{"compound": "HgGa2Se3S", "space_group": "P1", "method": "r²SCAN+rVV10", "EFG tensor eigenvalue Vzz for Hg [×10²¹ V/m²]": 5.40, "EFG asymmetry parameter η at the Hg site": 0.59, "magnitude of CQ(Hg) [MHz]": 50.5, "highest pure quadrupole resonance frequency of mercury [MHz]": 26.7}
{"compound": "orthorhombic HgP2", "space_group": "Pna21, orthorhombic", "method": "r²SCAN", "EFG tensor eigenvalue Vzz for Hg [×10²¹ V/m²]": -18.7, "EFG asymmetry parameter η at the Hg site": 0.81, "magnitude of CQ(Hg) [MHz]": 175, "highest pure quadrupole resonance frequency of mercury [MHz]": 96.8}
{"compound": "hexagonal Ca2IrGa3", "space_group": "P63/mmc, hexagonal", "method": "r²SCAN", "EFG tensor eigenvalue Vzz for Ir [×10²¹ V/m²]": -6.71, "EFG asymmetry parameter η at the Ir site": 0.00}
{"compound": "orthorhombic La3Si", "space_group": "Pnma, orthorhombic", "method": "r²SCAN", "EFG tensor eigenvalue Vzz for Si [×10²¹ V/m²]": 1.43, "EFG asymmetry parameter η at the Si site": 0.96}
{"compound": "Sc4OsCu2Ga", "space_group": "R-3m", "method": "r²SCAN", "EFG tensor eigenvalue Vzz for Os [×10²¹ V/m²]": 0.36, "EFG asymmetry parameter η at the Os site": 0.00, "magnitude of CQ(Os) [MHz]": 7.53, "highest pure quadrupole resonance frequency of osmium [MHz]": 3.77}
{"compound": "tetragonal RuIrCu", "space_group": "P4/nmm, tetragonal", "method": "r²SCAN", "EFG tensor eigenvalue Vzz for Ir [×10²¹ V/m²]": 7.05, "EFG asymmetry parameter η at the Ir site": 0.00}
{"compound": "hexagonal BaHg2", "space_group": "P6/mmm, hexagonal", "method": "r²SCAN", "EFG tensor eigenvalue Vzz for Hg [×10²¹ V/m²]": 34.9, "EFG asymmetry parameter η at the Hg site": 0.00, "magnitude of CQ(Hg) [MHz]": 326, "highest pure quadrupole resonance frequency of mercury [MHz]": 163}
{"compound": "orthorhombic LaPdAu2", "space_group": "Pmmn, orthorhombic", "method": "r²SCAN", "EFG tensor eigenvalue Vzz for Au [×10²¹ V/m²]": -17.5, "EFG asymmetry parameter η at the Au site": 0.29, "magnitude of CQ(Au) [MHz]": 231, "highest pure quadrupole resonance frequency of gold [MHz]": 117}